## hexagonal Ca3InN3 (calcium indium nitride) [P6_3/m, #176], neutral missing In atom (V_In), 28-atom cell
DFT (PBEsol) results
cell spin magnetic moment: 2.985 μ_B
max. atomic spin moment ms: 0.685 μ_B

## BaHf4S8 [R-3m], O substituting for S (site 2 of 2), 1 in 16
r2SCAN meta-GGA results
density of states N(E) averaged over approximately EF ± 0.4 eV: 0.331 states/eV per atom

## Zr2AuAg [I4/mmm], (100) surface, 8.5 Å film
HISS results
vacuum work function: 3.6 eV

## orthorhombic intermetallic Ir2CuNi [Pmm2, #25]
r2SCAN meta-GGA results
mean atomic volume: 13 Å³/atom